With r2SCAN+rVV10 shifted to the HSE06 gap, we obtain for Ba3InAs3 [Cmce] an index of refraction along a at a wavelength of 589 nm of 3.63, an index of refraction for b-polarized light (589 nm) of 3.52 and a nc(589 nm) of 3.53.
With r2SCAN+U shifted to the HSE06 gap, we obtain for Ca2CoIrO6 [P21/c] an index of refraction for b-polarized light (589 nm) of 2.56, a n (λ = 589 nm, E nearly ⊥ bc) of 2.40 and a refractive index n for 589 nm light polarised at 8° to the c axis of 2.49.
Calculations on CuPdSbSe3 [P212121] with r2SCAN shifted to the HSE06 gap yield an index of refraction along a at a wavelength of 589 nm of 3.68, an index of refraction for b-polarized light (589 nm) of 4.31 and a nc(589 nm) of 4.63.
Calculations on C2H12GaN2O11P3 [Cc] with r2SCAN+rVV10 shifted to the HSE06 gap yield an index of refraction for b-polarized light (589 nm) of 1.58, a refractive index n at 40° from [100] (λ = 589 nm) of 1.58 and a refractive index n for 589 nm light polarised at 23° to the c axis of 1.59.
Calculations on UON [Pnma] with r2SCAN shifted to the HSE06 gap yield an index of refraction along a at a wavelength of 589 nm of 3.48, an index of refraction for b-polarized light (589 nm) of 3.38 and a nc(589 nm) of 3.64.
Calculations on MgAlF5 [Immm] with r2SCAN shifted to the HSE06 gap yield an index of refraction along a at a wavelength of 589 nm of 1.37, an index of refraction for b-polarized light (589 nm) of 1.36 and a nc(589 nm) of 1.36.
Calculations on RbPbNbS4 [P21/m] with r2SCAN+rVV10 shifted to the HSE06 gap yield a n(589 nm) nearly ⊥ ab of 2.49, an index of refraction for b-polarized light (589 nm) of 2.57 and a refractive index n at 3° from [100] (λ = 589 nm) of 2.75.
Calculations on Co2(AsO4)(OH) [Pnnm] with r2SCAN+U shifted to the HSE06 gap yield an index of refraction along a at a wavelength of 589 nm of 1.79, an index of refraction for b-polarized light (589 nm) of 1.81 and a nc(589 nm) of 1.80.
Calculations on Pt3P2S8 [P-3m1] with r2SCAN shifted to the HSE06 gap+SOC yield an ordinary index no at 589 nm (E ⊥ c) of 2.64 and a nc(589 nm) of 2.78.
With r2SCAN+U shifted to the HSE06 gap, we obtain for Mg2Cr2O7 [P-1] a refractive index n at 44° from [100] (λ = 589 nm) of 2.12, a refractive index n for 589 nm light polarised at 44° to the c axis of 2.27 and a refractive index n at 41° from [010] (λ = 589 nm) of 2.52.
Calculations on NaYCo2F8 [Cmmm] with r2SCAN+U shifted to the HSE06 gap yield an index of refraction along a at a wavelength of 589 nm of 1.48, an index of refraction for b-polarized light (589 nm) of 1.47 and a nc(589 nm) of 1.50.
Calculations on KAgCl4 [C2/c] with r2SCAN+rVV10 shifted to the HSE06 gap yield a n (λ = 589 nm, E nearly ⊥ bc) of 2.84, a refractive index n for 589 nm light polarised at 8° to the c axis of 3.07 and an index of refraction for b-polarized light (589 nm) of 3.60.
Calculations on FrV2SbO8 [P-3] with r2SCAN shifted to the HSE06 gap yield an ordinary index no at 589 nm (E ⊥ c) of 1.85 and a nc(589 nm) of 1.94.
With r2SCAN+rVV10 shifted to the HSE06 gap, we obtain for Sr(H2S)(SH)2 [Pmc21] an index of refraction along a at a wavelength of 589 nm of 1.95, an index of refraction for b-polarized light (589 nm) of 2.03 and a nc(589 nm) of 1.88.
Calculations on C3H2F3N3S [P21/c] with r2SCAN+rVV10 shifted to the HSE06 gap yield a refractive index n at 46° from [100] (λ = 589 nm) of 1.60, an index of refraction for b-polarized light (589 nm) of 1.82 and a refractive index n for 589 nm light polarised at 18° to the c axis of 1.83.
Calculations on NaAuC2 [P4/mmm] with r2SCAN shifted to the HSE06 gap yield an ordinary index no at 589 nm (E ⊥ c) of 2.05 and a nc(589 nm) of 2.90.
With r2SCAN+U shifted to the HSE06 gap, we obtain for lutetium cobaltite perovskite an index of refraction along a at a wavelength of 589 nm of 2.51, an index of refraction for b-polarized light (589 nm) of 2.46 and a nc(589 nm) of 2.45.
With r2SCAN+rVV10 shifted to the HSE06 gap, we obtain for Rb2CuPS4 [Fddd] an index of refraction along a at a wavelength of 589 nm of 2.19, an index of refraction for b-polarized light (589 nm) of 2.04 and a nc(589 nm) of 2.01.
With r2SCAN shifted to the HSE06 gap, we obtain for CsY(SO4)2 [P-3] an ordinary index no at 589 nm (E ⊥ c) of 1.56 and a nc(589 nm) of 1.57.
With r2SCAN shifted to the HSE06 gap, we obtain for LaTa(PO4)2(SO4) [Cc] an index of refraction for b-polarized light (589 nm) of 1.68, a refractive index n for 589 nm light polarised at 11° to the c axis of 1.68 and a refractive index n at 48° from [100] (λ = 589 nm) of 1.70.
Calculations on Li3PmSc2S6 [C2/m] with r2SCAN shifted to the HSE06 gap yield a refractive index n for 589 nm light polarised normal to (001) of 2.46, an index of refraction for b-polarized light (589 nm) of 2.63 and an index of refraction along a at a wavelength of 589 nm of 2.63.
Calculations on RaTa2O6 [Pbam] with r2SCAN shifted to the HSE06 gap yield an index of refraction along a at a wavelength of 589 nm of 2.09, an index of refraction for b-polarized light (589 nm) of 2.07 and a nc(589 nm) of 2.20.
Calculations on AgNb3O8 [Ibam] with r2SCAN shifted to the HSE06 gap yield an index of refraction along a at a wavelength of 589 nm of 2.53, an index of refraction for b-polarized light (589 nm) of 2.56 and a nc(589 nm) of 2.43.
Calculations on RbTl3Np2Se6 [C2/m] with r2SCAN+rVV10 shifted to the HSE06 gap yield a refractive index n at 38° from [100] (λ = 589 nm) of 2.76, an index of refraction for b-polarized light (589 nm) of 2.91 and a refractive index n for 589 nm light polarised at 51° to the c axis of 3.03.
Calculations on GdHoCu2O2Se2 [P4mm] with r2SCAN shifted to the HSE06 gap yield an ordinary index no at 589 nm (E ⊥ c) of 2.85 and a nc(589 nm) of 2.72.
Calculations on CuMgSi2O6 [C2/c] with r2SCAN shifted to the HSE06 gap yield a refractive index n at 36° from [100] (λ = 589 nm) of 1.67, an index of refraction for b-polarized light (589 nm) of 1.69 and a refractive index n for 589 nm light polarised at 51° to the c axis of 1.74.
Calculations on KMoO3F [P21/m] with r2SCAN shifted to the HSE06 gap yield a refractive index n for 589 nm light polarised at 5° to the c axis of 1.83, an index of refraction for b-polarized light (589 nm) of 1.88 and a n (λ = 589 nm, E nearly ⊥ bc) of 1.99.
Calculations on C16H13BrN4O4S [P-1] with r2SCAN+rVV10 shifted to the HSE06 gap yield a refractive index n at 38° from [100] (λ = 589 nm) of 1.63, a refractive index n at 45° from [010] (λ = 589 nm) of 2.05 and a refractive index n for 589 nm light polarised at 35° to the c axis of 2.98.
With r2SCAN+rVV10 shifted to the HSE06 gap, we obtain for RbSmTe2 [R-3m] an ordinary index no at 589 nm (E ⊥ c) of 2.87 and a nc(589 nm) of 2.58.
With r2SCAN shifted to the HSE06 gap, we obtain for EuPS3 [P21/c] a refractive index n at 49° from [100] (λ = 589 nm) of 2.35, an index of refraction for b-polarized light (589 nm) of 2.35 and a refractive index n for 589 nm light polarised at 15° to the c axis of 2.41.
With r2SCAN shifted to the HSE06 gap, we obtain for BaLu6Ge7O24 [P21/m] an index of refraction for b-polarized light (589 nm) of 1.80, a refractive index n for 589 nm light polarised at 13° to the c axis of 1.81 and a refractive index n at 30° from [100] (λ = 589 nm) of 1.82.
Calculations on iron(II) dithionate (FeS2O6) [P-1] with r2SCAN+U shifted to the HSE06 gap yield a refractive index n at 24° from [100] (λ = 589 nm) of 1.62, a refractive index n at 35° from [010] (λ = 589 nm) of 1.73 and a refractive index n for 589 nm light polarised at 49° to the c axis of 1.76.